Q: What does transition-state theory on optB88-vdW//r²SCAN+rVV10 give for the reaction Ru(EtCp)2 → C14H17Ru* + H* (by C-H scission; Ru(EtCp)2 = bis(ethylcyclopentadienyl)ruthenium) at a full inhibitor layer of (dimethylamino)trimethylsilane (bound by SiMe3(NMe2) → SiC5H14N* + ½ H2; 1.9 per nm²) on Ru(0001) (clean surface) (1.57 nm² cell, gas at 10 Pa) (remark: not checked against measurements; assumes that the H is carried off; from a constrained structure, not a true saddle; the inhibitors move aside, over an unknown barrier; the top may be a constrained point on the way into the layer; with estimated vibrations)?
A: The log10 of the net rate per site in s⁻¹, ignoring competing reactions (150 °C) is 0.9, the log10 of the net rate per site in s⁻¹, ignoring competing reactions (250 °C) is 0.4 and the log10 of the net rate per site in s⁻¹, ignoring competing reactions (350 °C) is 0.1.

Task: estimate the transition-state theory on optB88-vdW//r²SCAN+rVV10 result for the reaction O-H* + HfCp(NMe2)3 → O-Hf(NMe2)3* + CpH (HfCp(NMe2)3 = (cyclopentadienyl)tris(dimethylamido)hafnium) on methylated a-SiO2 slab modeling SiOCH, bearing 2.8 Si-CH3 groups and 1.4 OH groups per nm² (1.45 nm² cell, gas at 10 Pa) (remark: r2SCAN+rVV10 missed its lab check on sticking probabilities; one patch of a glass that a learned potential made; the slab may have a lower form; with estimated vibrations).
Answer: log10 of the net rate per site in s⁻¹, ignoring competing reactions (150 °C) -1.4, log10 of the net rate per site in s⁻¹, ignoring competing reactions (250 °C) -1.8, log10 of the net rate per site in s⁻¹, ignoring competing reactions (350 °C) -2.0 and log10 of the net rate per site in s⁻¹, ignoring competing reactions (450 °C) -2.2

Task: estimate the transition-state theory on rev-vdW-DF2//r²SCAN+rVV10 result for the reaction C3H9Si* + H2O → C3H10Si + OH* at a full inhibitor layer of chlorotrimethylsilane (bound by SiMe3Cl → SiC3H9* + Cl*; 2.0 per nm²) on W(110) (clean surface) (1.48 nm² cell, gas at 10 Pa) (remark: r2SCAN+rVV10 missed its lab check on layers' densities and losses; includes a rearrangement of the surface; the adsorbed product is no minimum; the products lie above the transition state).
Answer: log10 of the net rate per site in s⁻¹, ignoring competing reactions (150 °C) -4.5, log10 of the net rate per site in s⁻¹, ignoring competing reactions (250 °C) -0.1, log10 of the net rate per site in s⁻¹, ignoring competing reactions (350 °C) 2.6 and log10 of the net rate per site in s⁻¹, ignoring competing reactions (450 °C) 2.6

Q: What does transition-state theory on r²SCAN+rVV10 give for the reaction Hf(NMe2)4 → Hf(NMe2)3* + NMe2* (Hf(NMe2)4 = tetrakis(dimethylamido)hafnium) at a full inhibitor layer of butyl(dimethylamino)dimethylsilane (bound by SiMe2(nBu)(NMe2) → SiC8H20N* + ½ H2; 1.3 per nm²) on bare Cu(111) (1.48 nm² cell, gas at 10 Pa) (remark: not checked against measurements; an unconfirmed saddle; the inhibitors move aside, over an unknown barrier; the product can fall back, so it assumes a further step that takes 1 s; with estimated vibrations)?
A: The log10 of the net rate per site in s⁻¹, ignoring competing reactions (150 °C) is -22.1, the log10 of the net rate per site in s⁻¹, ignoring competing reactions (250 °C) is -21.4 and the log10 of the net rate per site in s⁻¹, ignoring competing reactions (350 °C) is -20.9.